HSE06 gives D022 NbAl3 [I4/mmm] a density of electronic states g(E) within roughly 0.4 eV on either side of the Fermi level of 0.114 states/eV per atom. r2SCAN gives a (1 1 0)-oriented Ca2LaNi surface [#99] (5.0 Å slab) a nearest-neighbor distance averaged over all atoms of 2.839 Å, a film thickness (nucleus to nucleus) of 2.706 Å and a smallest interatomic separation of 2.466 Å. PBEsol predicts that a slab model of the (311) surface of AuAl2 (~13 Å thick, outermost Al replaced by Ga) has a vacuum work function of 4.7 eV. PBEsol predicts that Bi at the Te position (site 4 of 5) in Hg5ZnSeTe5 [#1] (1/15 substitution) has a substitutional energy of 1.2 eV. r2SCAN+D3(BJ) gives a (0 1 0)-oriented Mg2CdZnSe4 surface [#8] (8.3 Å slab) a CBM depth below vacuum of 3.6 eV. HSE06 predicts that W substituting for Cu in TiCu2Al [Fm-3m] (1 in 16) has a substitutional energy of 0.9 eV. GFN1-xTB (tight binding) predicts that Pb8Te7Se [#42] has a volume per atom of 30 Å^3/atom. PBEsol predicts that Ga at the Te position in gamma-TeO2 [#19] (1/8 substitution) has a M_tot per cell of 1 μB and a maximum atom-resolved spin moment of 0.176 μB. PBEsol gives ZrNb2Fe9 [#166] a cell length a of 4.724 Å and a unit-cell edge length c of 23.02 Å. LDA gives a slab model of the (001) surface of TaMo (~11 Å thick ({110} of the parent cubic lattice), outermost Ta replaced by W) a density of electronic states g(E) within roughly 0.2 eV on either side of the Fermi level of 0.647 states/eV per atom. r2SCAN gives VWO5 [#85] (remark: doubtful: it includes the strain energy of another functional's geometry) a formation energy per atom of -2.4 eV atom⁻¹. PBEsol predicts that Sn at the Zn position (site 3 of 5) in Zn15In [#187] (1/45 substitution) has a density of electronic states g(E) within roughly 0.4 eV on either side of the Fermi level of 0.240 states/eV per atom. r2SCAN+rVV10 predicts that MoBr4 [#12] has a bulk elastic modulus of 21 GPa. HSE03 predicts that Nb3WMo6 [#11] has a calculated bandgap energy of 0.0 eV. r2SCAN predicts that O substituting for H (site 1 of 2) in CsMgH3 [R-3m] (3.7% O) has a calculated largest eigenvalue gap in the neighborhood of the Fermi level of 3.579 eV and a calculated HOMO-LUMO gap of 0.000 eV. r2SCAN predicts that Al2CO [R-3m] has a cell length a of 3.060 Å and a unit-cell edge length c of 29.21 Å.